Simulation summary

Within PET-MAD-S 1.6 (machine-learned potential), a Mg_{Zr} (q = 0) center in ZrCu2MgC2 (No. 123) (24-atom supercell, referenced to the pure elements) is found to have a formation enthalpy of 2.58 eV. Within PBE+D3(BJ), an Al_{S} (q = 0) center in ordered AlSe0.5S0.5 (No. 187) (32-atom supercell, referenced to the pure elements) is found to have a formation enthalpy of 4.77 eV.